First-principles data

## La6AuTe5 (space group P-3m1)
r2SCAN+D4 results
magnetic moment: 0.00 Bohr magnetons per atom

## Mn8WSi15O40 (space group P-1, No. 2)
r2SCAN+U results
remark: the magnetic order is undecided
magnetic moment: 0.34 Bohr magnetons per atom

## HoPt (space group Cmcm)
DFT-r2SCAN results
remark: 4f moments left out
magnetic moment: 0.00 Bohr magnetons per atom

## ordered Ga0.75Al0.25Sb0.25As0.75 (space group R3m, No. 160)
DFT-HSE06 results
magnetic moment: 0.00 Bohr magnetons per atom

## LaNiGa (space group Pnma, No. 62)
DFT-PBEsol results
magnetic moment: 0.00 Bohr magnetons per atom

## Ru3Ga (space group Pmma, No. 51)
DFT (LDA) results
magnetic moment: 0.00 Bohr magnetons per atom

## CsAgHfTe3 (space group P21/m, No. 11)
r2SCAN+rVV10 results
magnetic moment: 0.00 Bohr magnetons per atom

## MoPo2 (space group P63/mmc, No. 194)
r2SCAN+rVV10 results
magnetic moment: 0.00 Bohr magnetons per atom